The reaction Mo(C6H6)2 → C12H11Mo* + H* (by C-H scission) on pristine Pt(111) (1.07 nm² supercell) was studied in r²SCAN+rVV10 (remark: crowded by its periodic images; its electronic state is in doubt), where its Bader charge of the reacting Pt atom at the transition state equals 0.04 e, its Bader charge of the reacting C atom at the transition state equals -0.16 e and its Bader charge of the reacting H atom at the transition state equals 0.08 e.